{"formula": "delafossite YCuO2", "sg": "R-3m", "xc": "HSE06 hybrid DFT", "calculated least direct gap [eV]": 4.02, "calculated band gap with spin-orbit coupling [eV]": 3.92, "density [g/cm³]": 5.00, "energy above competing phases [meV/atom]": -16, "measured": "YCuO2 (phase not stated): optical gap = 3.5 eV"}